Rb₂Si₃B₂O₁₀ in Cc, substitutional F impurity at the O site by r2SCAN, against HSE06's band edges → dopant donor level below the conduction-band bottom 0.86 eV, defect's acceptor level, above the valence-band top 5.85 eV, defect's deepest level, from the nearer band edge 0.86 eV